Calculated properties

amorphous InGaZnO4, In atom (bonded to 6 O at 2.12 to 2.30 Å), defect-free, quenched sample 2 by r²SCAN (remark: such values missed their lab check, which had only other elements; a learned potential made the glass) => ¹¹⁵In C_Q 114 MHz, EFG asymmetry parameter η 0.64
amorphous In-Ga-Zn oxide (In:Ga:Zn = 2:1:1), In atom (bonded to 4 O; 3.50 Å from the defect) at interstitial H (charge -1; as H on metal; nearest metals In at 1.9 Å, In at 1.9 Å, In at 2.9 Å, Zn at 3.3 Å and Ga at 3.4 Å) by r²SCAN (remark: such values missed their lab check, which had only other elements; a learned potential made the glass; usually not the lowest form at this charge) => ¹¹⁵In C_Q -315 MHz, EFG asymmetry parameter η 0.71
a-In–Ga–Zn–O with cation ratio In:Ga:Zn = 10:1:1, In atom (bonded to 5 O; 3.12 Å from the defect) at interstitial H (charge +1; as a hydroxyl; nearest metals In at 2.6 Å, In at 2.6 Å, Ga at 2.7 Å, In at 3.1 Å and Zn at 3.2 Å) by LAK on r2SCAN geometries (remark: such values missed their lab check, which had only other elements; a learned potential made the glass) => ¹¹⁵In C_Q 114 MHz
amorphous In-Ga-Zn oxide (In:Ga:Zn = 3:1:1), In atom (bonded to 5 O at 2.07 to 2.16 Å), defect-free, quenched sample 2 by LAK on r2SCAN geometries (remark: such values missed their lab check, which had only other elements; a learned potential made the glass) => ¹¹⁵In C_Q 298 MHz
a-InGaO (In:Ga = 3:1), In atom (bonded to 4 O; 2.87 Å from the defect) at an O vacancy (charge 0; the missing O was bonded to 2 In and 1 Ga; nearest metals Ga at 1.6 Å, In at 2.0 Å, In at 2.6 Å, In at 2.9 Å and In at 3.7 Å) by r²SCAN (remark: such values missed their lab check, which had only other elements; a learned potential made the glass) => ¹¹⁵In C_Q -268 MHz, EFG asymmetry parameter η 0.38
a-In–Ga–Zn–O with cation ratio In:Ga:Zn = 4:2:3, In atom (bonded to 5 O; 3.61 Å from the defect) at an O vacancy (charge +2; the missing O was bonded to 1 In, 1 Ga and 1 Zn; nearest metals Zn at 2.2 Å, In at 2.2 Å, Ga at 2.3 Å, Zn at 3.3 Å and In at 3.4 Å) by LAK on r2SCAN geometries (remark: such values missed their lab check, which had only other elements; a learned potential made the glass) => ¹¹⁵In C_Q 165 MHz
amorphous form of In<sub>2</sub>O<sub>3</sub>, In atom (bonded to 6 O; 3.56 Å from the defect) at an O vacancy (charge +2; the missing O was bonded to 3 In; nearest metals In at 2.1 Å, In at 2.1 Å, In at 2.3 Å, In at 3.5 Å and In at 3.6 Å) by HSE06 on r2SCAN geometries (remark: such values missed their lab check, which had only other elements; a learned potential made the glass; includes a lasting rearrangement of the glass) => ¹¹⁵In C_Q -148 MHz
a-In–Ga–Zn–O with cation ratio In:Ga:Zn = 5:1:3, In atom (bonded to 5 O; to 6 O without the defect; 3.38 Å from the defect) at interstitial H (charge -1; as a hydroxyl; nearest metals Zn at 2.4 Å, Zn at 2.5 Å, In at 2.5 Å, In at 2.9 Å and In at 3.3 Å) by r²SCAN (remark: such values missed their lab check, which had only other elements; a learned potential made the glass; it may ionize in a larger cell; metals trap two of the electrons, and in HSE06 such forms are almost never as stable as charge +1; includes a lasting rearrangement of the glass) => ¹¹⁵In C_Q -292 MHz, EFG asymmetry parameter η 0.80